r2SCAN run on Ca3AlP3(101) in Pnma, top layer Ca (out of CaP), then P (out of CaP) and Ca finished: E_SS − E_V (filled surface states) = 0.27 eV, mean of the two principal surface stresses (tension positive) = -0.2 N/m
r2SCAN+U run on La2FeAlO6 in R-3, (11-20) surface, ending in O over O and O finished: E_SS − E_V (filled surface states) = 0.20 eV, mean of the two principal surface stresses (tension positive) = 1.5 N/m
r2SCAN run on SrIn2O4 in Pnma, (100) surface, ending in Sr over O finished: E_SS − E_V (filled surface states) = 0.36 eV, depth of empty surface states below the conduction band minimum = 0.17 eV, mean of the two principal surface stresses (tension positive) = 0.1 N/m
r2SCAN run on MgSc2O4(111) in Fd-3m, top layer a half layer of Sc, then Mg finished: E_SS − E_V (filled surface states) = 0.53 eV, depth of empty surface states below the conduction band minimum = 1.51 eV, mean of the two principal surface stresses (tension positive) = -1.9 N/m
r2SCAN run on SrRhF6(01-1) in P-1, top layer F, then F and F finished: E_SS − E_V (filled surface states) = 0.16 eV, mean of the two principal surface stresses (tension positive) = 0.8 N/m
r2SCAN+U run on MnPO4 in Pnma, (101) surface, ending in 2 O over O finished: E_SS − E_V (filled surface states) = 0.23 eV, depth of empty surface states below the conduction band minimum = 0.62 eV, mean of the two principal surface stresses (tension positive) = 0.4 N/m
r2SCAN run on PrZnSbO(101) in P4/nmm, top layer Sb, then ZnO (remark: 4f levels left out) finished: E_SS − E_V (filled surface states) = 0.32 eV, mean of the two principal surface stresses (tension positive) = 0.6 N/m
r2SCAN+U run on SrCr2(P2O7)2 in P-1, (-112) surface, ending in O over half a plane of O and O finished: E_SS − E_V (filled surface states) = 0.43 eV, depth of empty surface states below the conduction band minimum = 1.19 eV, mean of the two principal surface stresses (tension positive) = 1.4 N/m
r2SCAN run on TiGeO4(010) in Cmmm, top layer O, then TiGeO2 finished: E_SS − E_V (filled surface states) = 0.19 eV, mean of the two principal surface stresses (tension positive) = 1.2 N/m
r2SCAN+U run on BaMnP2O7(010) in P2_1/c, top layer P, then O finished: E_SS − E_V (filled surface states) = 0.96 eV, mean of the two principal surface stresses (tension positive) = -0.5 N/m
r2SCAN run on delta-strontium metasilicate(011), top layer O, then Sr finished: E_SS − E_V (filled surface states) = 0.64 eV, depth of empty surface states below the conduction band minimum = 0.15 eV, mean of the two principal surface stresses (tension positive) = 0.5 N/m
r2SCAN run on gallium(II) oxide(110) in P4_12_12, top layer O, then GaO finished: E_SS − E_V (filled surface states) = 0.21 eV, depth of empty surface states below the conduction band minimum = 0.64 eV, mean of the two principal surface stresses (tension positive) = 0.6 N/m
r2SCAN run on juangodoyite Na2Cu(CO3)2(100), top layer NaO, then O finished: E_SS − E_V (filled surface states) = 0.21 eV, mean of the two principal surface stresses (tension positive) = -0.4 N/m
r2SCAN run on dicalcium stannate(110) in Pbam, top layer Ca, then O finished: E_SS − E_V (filled surface states) = 0.63 eV, depth of empty surface states below the conduction band minimum = 0.57 eV, mean of the two principal surface stresses (tension positive) = -0.1 N/m
r2SCAN run on BaZn2V2O8(10-11) in P-3, top layer O, then Zn finished: E_SS − E_V (filled surface states) = 0.22 eV, mean of the two principal surface stresses (tension positive) = 0.3 N/m
r2SCAN run on lanthanum fluoride molybdate(11-1) in C2/m, top layer O, then MoO and O finished: E_SS − E_V (filled surface states) = 0.80 eV, mean of the two principal surface stresses (tension positive) = 0.4 N/m
r2SCAN run on α-zinc metaphosphate(110), top layer O, then P finished: E_SS − E_V (filled surface states) = 1.04 eV, mean of the two principal surface stresses (tension positive) = 0.8 N/m
r2SCAN run on Na3MgHP2O8 in P-1, (010) surface, ending in half a plane of NaMg over 2 O finished: E_SS − E_V (filled surface states) = 0.27 eV, mean of the two principal surface stresses (tension positive) = -0.9 N/m
r2SCAN+U run on CrGeSbO6(110) in P4_2nm, top layer 3 O, then Cr2Ge2Sb2O6 finished: E_SS − E_V (filled surface states) = 1.00 eV, depth of empty surface states below the conduction band minimum = 0.74 eV, mean of the two principal surface stresses (tension positive) = 0.8 N/m
r2SCAN run on α-barium aluminum pentafluoride(001), top layer 2 F, then Ba finished: E_SS − E_V (filled surface states) = 0.20 eV, mean of the two principal surface stresses (tension positive) = 0.8 N/m
r2SCAN run on SrVHTeO6(10-1) in P2_1/c, top layer O, then O (out of VO), Sr (out of SrO), O (out of SrO), Te, V (out of VO), HO and O finished: E_SS − E_V (filled surface states) = 0.20 eV, mean of the two principal surface stresses (tension positive) = 0.1 N/m
r2SCAN run on zinc-blende manganese monoselenide(100) in F-43m, top layer a half layer of Mn, then Se finished: E_SS − E_V (filled surface states) = 1.02 eV, mean of the two principal surface stresses (tension positive) = -1.0 N/m
r2SCAN run on Dy3CuGeS7(10-10) in P6_3, top layer a half layer of Cu, then 2 S (remark: 4f levels left out) finished: E_SS − E_V (filled surface states) = 0.33 eV, mean of the two principal surface stresses (tension positive) = 0.0 N/m
r2SCAN run on Ca2BN2H(001) in Pnma, top layer Ca, then N finished: E_SS − E_V (filled surface states) = 0.35 eV, mean of the two principal surface stresses (tension positive) = -0.3 N/m